Simulation summary

formula & system & functional & shortest zinc-copper distance [Å] & net Bader charge of the Zn solute atom [e] & additional expansion perpendicular to the boundary plane vs. the clean boundary [Å] \\
\hline
Zn at the Σ9 (221)[1$\bar{1}$0] symmetric tilt boundary in face-centred cubic Cu & on Cu sites, solute coverage 2.61 atoms/nm² & r2SCAN & 2.50 & 0.24 & 0.03 \\